compound	space group	functional	electron effective mass [mₑ]
GaScSb2SeTe5	Pm	DFT (PBE)	0.41
Ga4Se3S3	#1	GLLB-SC	0.22